First-principles data

crystal & system & theory & remark & result \\
\hline
bare TiN(100) & reaction Ru(dmbd)(CO)3 → Ru(dmbd)(CO)2* + CO* (Ru(dmbd)(CO)3 = tricarbonyl(2,3-dimethylbutadiene)ruthenium) at a full inhibitor layer of 3-hexyne (bound by hexyne → C6H9* + ½ H2; 2.8 per nm²), 1.78 nm² cell & r2SCAN+rVV10 & an unconfirmed saddle & Bader charge of the reacting Ti atom at the transition state 1.85 e; Bader charge of the reacting Ru atom at the transition state 0.88 e; Bader charge of the reacting C atom at the transition state 0.73 e \\
fluorine-covered rutile TiO2(110) slab with 5.2 atop and 5.2 bridge-site F atoms per nm² & etch step *TiF + HCl(g) → *TiF-Cl + H (on 1 F) (HCl splitting its H-Cl bond), lateral cell area of 1.15 nm² & r2SCAN+rVV10 & sensitive to the slab's thickness; the path only exchanges a proton, and ends with the molecule whole; the surface is metastable, as it has a lower form & Bader charge of the reacting Ti atom at the transition state 2.35 e; Bader charge of the reacting O atom at the transition state -1.17 e; Bader charge of the reacting Cl atom at the transition state -0.50 e; Bader charge of the reacting H atom at the transition state 0.57 e \\
clean (001) surface of C54-TiSi2 & reaction HfCp(NMe2)3 → Hf(C5H5)(NMe2)2* + NMe2* (HfCp(NMe2)3 = (cyclopentadienyl)tris(dimethylamido)hafnium), lateral cell area: 1.57 nm² & r2SCAN+rVV10 & other bonds change too; the slab has a lower form & Bader charge of the reacting Ti atom at the transition state 1.40 e; Bader charge of the reacting Si atom at the transition state -0.82 e; Bader charge of the reacting Hf atom at the transition state 2.02 e; Bader charge of the reacting N atom at the transition state -1.20 e \\